Computed values

AuNiSb [F4̄3m], (110) facet, d_slab = 8.5 Å | PBEsol+DMFT | largest lasting moment of a d shell in the paramagnet 0.118 μB | largest instantaneous moment of a d shell 0.974 μB | mass enhancement of the quasiparticles 1.296
Fe₇Ga₃ [C2/m], (110) facet, d_slab = 10.5 Å | r2SCAN | work function 4.3 eV
CoFe₄Pt₃ [I4/mmm] | PET-OMat-S (machine-learned potential) | volume 13 Å³ per atom
A15 Mo3Al [Pm-3n], Fe substituting for Mo, 4.17% Fe | r2SCAN | lattice constant a 4.929 Å | mean distance from the doped site to its 14 nearest neighbours 2.848 Å | change in volume per atom -0.966 %
YIn7 [Fm-3m], Tl substituting for In (next to 10 In and 2 Y), 1 in 28 | PBEsol | density of states within about 0.4 eV of the Fermi level 0.477 states/eV per atom
As₂BaO₆ [C2/c] | HSE06 | theoretical widest gap near the Fermi level 4.981 eV | theoretical gap between filled and empty levels 4.981 eV
Bi₂CTi₆ [I4/mmm] | PBEsol | volume 16 Å³ per atom
As₂BaIr₂ [I4/mmm], (101) facet, d_slab = 15.4 Å | HSEsol | work function 3.9 eV